Computed values

Within r²SCAN+rVV10, the band of the bend of OH bonded to Si (mixed with the Si-O stretch of OH bonded to Si; motion of the slab's own bonds; the lower in wavenumber of 2 such; 4 modes per cell) at the reacting site before the step Ge-O-H* + HfCl4 → Ge-O-HfCl3* + HCl (earlier: GeCl4 binds at O-H and loses Cl as HCl, then H2O replaces the grafted group's Cl with OH, releasing HCl (three times)) on SiO$_{2}$(101) (α-cristobalite, 4.9 single silanols/nm²) (1.6 nm² cell) (remark: such values missed their lab check in r2SCAN+rVV10) is found to have a harmonic frequency ω of the band's lowest-frequency mode of 953 1/cm, a highest harmonic frequency in the band of 1004 1/cm, a ν̃_harm (E ⊥ surface) of 966 1/cm and a harmonic vibrational wavenumber for polarisation in the surface plane of 973 1/cm.
Within r²SCAN+rVV10, the band of the umbrella of CH3 bonded to Si (2 modes per cell) at the reacting site after the step SiMe2(NMe2)2 → SiMe2(NMe2)* + NMe2* on pristine α-Al$_{2}$O$_{3}$(0001) (1.4 nm² cell) (remark: such values missed their lab check in r2SCAN+rVV10; other bonds also changed, which the equation doesn't show; the product may have lower forms) is found to have a harmonic frequency ω of the band's lowest-frequency mode of 1273 1/cm, a highest harmonic frequency in the band of 1298 1/cm, a ν̃_harm (E ⊥ surface) of 1291 1/cm and a harmonic vibrational wavenumber for polarisation in the surface plane of 1280 1/cm.
Within r²SCAN+rVV10, the band of the antisymmetric deformation of CH3 bonded to Ru (mixed with the antisymmetric deformation of CH3 bonded to In; 2 modes per cell) at the reacting site after the step InMe3 → InMe2* + Me* on Ru(0001) with 0.25 ML of O in hcp hollows, (2×2) (1.0 nm² cell) (remark: such values missed their lab check in r2SCAN+rVV10; the product may have lower forms) is found to have a harmonic frequency ω of the band's lowest-frequency mode of 1424 1/cm and a highest harmonic frequency in the band of 1428 1/cm.
Within r²SCAN+rVV10, the band of the bend of OH bonded to two Hf (the lower in wavenumber of 2 such; 3 modes per cell) at the reacting site before the step O-H* + TaCl5 → O-TaCl4* + HCl on hydroxylated monoclinic HfO2(-111), with 2.3 terminal OH and 2.3 bridging OH per nm² (1.3 nm² cell) (remark: such values missed their lab check in r2SCAN+rVV10) is found to have a harmonic frequency ω of the band's lowest-frequency mode of 923 1/cm and a highest harmonic frequency in the band of 944 1/cm.
Within r²SCAN+rVV10, the band of the antisymmetric Si-N stretch of NH bonded to two Si (mixed with the bend of NH bonded to two Si; 9 modes per cell) on β-Si$_{3}$N$_{4}$(0001) covered with NH$_{2}$ (6.0 nm⁻²) and NH (6.0 nm⁻²) (1.5 nm² cell) (remark: such values missed their lab check in r2SCAN+rVV10) is found to have a harmonic frequency ω of the band's lowest-frequency mode of 940 1/cm, a highest harmonic frequency in the band of 966 1/cm, a ν̃_harm (E ⊥ surface) of 940 1/cm and a harmonic vibrational wavenumber for polarisation in the surface plane of 953 1/cm.
Within r²SCAN+rVV10, the band of the bend of CH bonded to two C and Ru (mixed with the C-C stretch of CH bonded to two C and Ru; the 3rd highest in wavenumber of 5 such; 3 modes per cell) at the reacting site after the step Si-H* + Ru(EtCp)(dmpd) → Si-Ru(EtCp)* + Hdmpd (dmpd = 2,4-dimethylpentadienyl) on Si(100)-(2×1)-H phase with all dimers doubly occupied as H–Si–Si–H (1.2 nm² cell) (remark: the product may have lower forms) is found to have a harmonic frequency ω of the band's lowest-frequency mode of 1026 1/cm, a highest harmonic frequency in the band of 1063 1/cm, a ν̃_harm (E ⊥ surface) of 1050 1/cm and a harmonic vibrational wavenumber for polarisation in the surface plane of 1036 1/cm.
Within r²SCAN+rVV10, the band of the symmetric C-H stretch of CH2 bonded to C and O (3 modes per cell) at the reacting site after the step O-H* + Si(OEt)4 → O-Si(OEt)3* + EtOH on a-InGaZnO$_{4}$ terminated by OH at an areal density of 6.9 nm⁻² (1.2 nm² cell) (remark: such values missed their lab check in r2SCAN+rVV10; one small patch, and a learned potential made the glass; the product may have lower forms) is found to have a harmonic frequency ω of the band's lowest-frequency mode of 2985 1/cm and a highest harmonic frequency in the band of 3019 1/cm.